With r2SCAN+rVV10, we obtain for rhombohedral Rb3Ag3MgCl8 [R-3m, no. 166] an electron DOS effective mass of 0.40 m_0, an effective conduction band density of states (300 K) of 6.3e+18 cm⁻³, a spacing of the two lowest CBs of 1.62 eV, a mh* of 5.1 m_0, a hole density-of-states effective mass of 13 m_0 and a 300 K effective density of valence-band states NV of 1.1e+21 cm⁻³.